{"compound": "C40 CrSi₂", "space_group": "P6₂22", "system": "Mn_{Si} defect, 1 out of 18", "method": "DFT (PBEsol)", "remark": "doubtful", "energy of substitution [eV]": 1.3}
{"compound": "NbAu₂", "space_group": "P6/mmm", "system": "(112̄0) slab, 11.6 Å thick layer", "method": "r2SCAN+SOC", "average DOS within approximately ±0.2 eV of the Fermi level [states/eV per atom]": 0.837}
{"compound": "Ti2Nb3N5", "space_group": "I4/mmm", "system": "(110) surface, 8.6 Å film", "method": "DFT (PBEsol)", "average DOS within approximately ±0.2 eV of the Fermi level [states/eV per atom]": 0.452}
{"compound": "Ca₂LaInSe₃S", "space_group": "Pm", "method": "MS1", "remark": "doubtful: the gap is so narrow that the bands may be inverted", "mh* (harmonic average over directions) [m_0]": 0.488}
{"compound": "UO₂F₂", "space_group": "R3̄m", "system": "two-dimensional crystal, layer number N = 1", "method": "rVV10+SOC", "energy of cleavage [J/m^2]": 0.2}
{"compound": "CdHg₅SeTe₅", "space_group": "P1", "system": "Cl_{Te} defect (site 1 of 5), 1 out of 10", "method": "r2SCAN meta-GGA", "energy of substitution [eV]": -0.4}
{"compound": "TaSnS4", "space_group": "C2/m", "system": "sheet, 2 layers", "method": "DFT-LDA", "remark": "doubtful", "electron work function [eV]": 5.9}
{"compound": "CuAl2-type FeGe₂", "system": "As_{Ge} defect, 1 out of 16", "method": "r2SCAN+rVV10", "energy of substitution [eV]": 0.0}
{"compound": "HfZr3O8", "space_group": "P422", "method": "DFT (PBEsol)", "frequency of the highest optical mode at Γ in the computed cell [cm^-1]": 700.0}
{"compound": "CaMgAl₄", "space_group": "F4̄3m", "method": "r2SCAN meta-GGA", "unit-cell edge length a [Å]": 7.820}
{"compound": "Cu6BiAsS8", "space_group": "F-43m", "method": "DFT (PBEsol)", "E_f [eV/atom]": -0.2}
{"compound": "CoGe₂", "space_group": "I4/mcm", "system": "(101) slab, 9.4 Å thick layer", "method": "HSEsol", "average DOS within approximately ±0.2 eV of the Fermi level [states/eV per atom]": 0.382}
{"compound": "ScNiP", "space_group": "Pnma", "system": "(001) slab, 7.0 Å thick layer", "method": "PBEsol+DMFT", "computed energy band gap [eV]": 0.0}
{"compound": "ZnPo", "space_group": "F4̄3m", "system": "(110) slab, 20.0 Å thick layer", "method": "HSE06 hybrid DFT", "EA [eV]": 4.1}
{"compound": "Ti2PtPd", "space_group": "Cmmm", "system": "Cd substituting for Pd, 1 in 8", "method": "r2SCAN+SOC", "average DOS within approximately ±0.4 eV of the Fermi level [states/eV per atom]": 1.049}
{"compound": "TaMoS₂Se₂", "space_group": "P2/m", "system": "two-dimensional crystal, number of layers: 3", "method": "r2SCAN meta-GGA", "computed energy band gap [eV]": 0.0}